Simulation summary

We ran HSE06 on Mg4TeSe3 [No. 160] and found that its calculated least direct gap is 2.46 eV, its calculated band gap with spin-orbit coupling is 2.17 eV and its calculated least direct gap with spin-orbit coupling is 2.17 eV.
When Cs2RbAs2Cl9 [No. 164] is calculated with r²SCAN+rVV10, the electron effective mass is 0.58 m_e.